At the r2SCAN level, Ba3ZnSi3 (space group Imm2) shows a density ρ of 4.49 g/cm3, a decomposition energy (negative if stable) of 12 meV/atom, a crystal binding energy relative to isolated atoms of 3.57 eV per atom and a total DOS at the Fermi energy of 0.21 per eV per atom.
According to r2SCAN, Rh7Mg4As6 (space group Im-3m) has a density ρ of 7.96 g/cm3, a decomposition energy (negative if stable) of -72 meV/atom, a crystal binding energy relative to isolated atoms of 4.36 eV per atom and a total DOS at the Fermi energy of 0.33 per eV per atom.
According to r²SCAN+rVV10, PZT 20/80 (space group P4) has a density ρ of 7.94 g/cm3, a decomposition energy (negative if stable) of 8 meV/atom and a crystal binding energy relative to isolated atoms of 5.99 eV per atom.
As measured, AlKSiO4 (P63) has a density of 2.625 g/cm³ (kalsilite, natural mineral, 2.1% Na2O, 1.6% Fe2O3). According to r2SCAN, low kalsilite (AlKSiO4) has a density ρ of 2.61 g/cm3, a decomposition energy (negative if stable) of -52 meV/atom and a crystal binding energy relative to isolated atoms of 5.95 eV per atom.
According to r²SCAN+rVV10, Y2PtSn (space group P21/m) has a density ρ of 8.22 g/cm3, a decomposition energy (negative if stable) of 2 meV/atom, a crystal binding energy relative to isolated atoms of 5.67 eV per atom and a total DOS at the Fermi energy of 0.24 per eV per atom.
As measured, SnO2 (P42/mnm) has a density of 6.95 g/cm³ (cassiterite, single crystal) and a cohesive energy of 1381.1 kJ/mol (standard enthalpy of atomisation at 298 K). At the r²SCAN+rVV10 level, rutile tin dioxide (space group P4_2/mnm) shows a density ρ of 6.95 g/cm3 and a crystal binding energy relative to isolated atoms of 5.01 eV per atom.
At the r2SCAN level, MoWTa3 (space group C2/m) shows a density ρ of 16.07 g/cm3, a decomposition energy (negative if stable) of -2 meV/atom, a crystal binding energy relative to isolated atoms of 7.63 eV per atom and a total DOS at the Fermi energy of 0.76 per eV per atom.
At the r²SCAN+rVV10 level, Sn2Bi2Te5 (space group P-3m1) shows a density ρ of 7.11 g/cm3, a decomposition energy (negative if stable) of 3 meV/atom and a crystal binding energy relative to isolated atoms of 3.00 eV per atom.
In experiments on Bi2Mg2Ca (P-3m1), the density is 5.8 g/cm³ (Al2CaSi2 type, direct density measurement). According to r2SCAN, Bi2Mg2Ca (space group P-3m1) has a density ρ of 5.60 g/cm3 and a crystal binding energy relative to isolated atoms of 2.72 eV per atom.
According to r²SCAN+rVV10, Cu3Ho2RbS5 (space group Cmcm) has a density ρ of 5.80 g/cm3 and a decomposition energy (negative if stable) of -3 meV/atom.
According to PBEsol, cubic Ti2CuS4 has a density ρ of 3.97 g/cm3, a decomposition energy (negative if stable) of -23 meV/atom and a total DOS at the Fermi energy of 0.62 per eV per atom.
At the r2SCAN level, ZrSc2N3 (space group Immm) shows a density ρ of 5.33 g/cm3, a decomposition energy (negative if stable) of -1 meV/atom, a crystal binding energy relative to isolated atoms of 6.83 eV per atom and a total DOS at the Fermi energy of 0.19 per eV per atom.
At the r2SCAN level, Au3Ag2 (space group P4/m) shows a density ρ of 15.41 g/cm3, a decomposition energy (negative if stable) of 0 meV/atom, a crystal binding energy relative to isolated atoms of 3.27 eV per atom and a total DOS at the Fermi energy of 0.25 per eV per atom.
At the r2SCAN level, In2BaGe2 (space group P-3m1) shows a density ρ of 5.97 g/cm3, a decomposition energy (negative if stable) of 0 meV/atom, a crystal binding energy relative to isolated atoms of 3.36 eV per atom and a total DOS at the Fermi energy of 0.07 per eV per atom.
According to r2SCAN, In3AgSb2Te2 (space group P-4m2) has a density ρ of 5.69 g/cm3, a decomposition energy (negative if stable) of 7 meV/atom and a crystal binding energy relative to isolated atoms of 2.77 eV per atom.
According to r²SCAN+rVV10, Sc4GeN3 (space group P6_3/mmc) has a density ρ of 4.62 g/cm3, a decomposition energy (negative if stable) of 31 meV/atom, a crystal binding energy relative to isolated atoms of 6.30 eV per atom and a total DOS at the Fermi energy of 0.14 per eV per atom.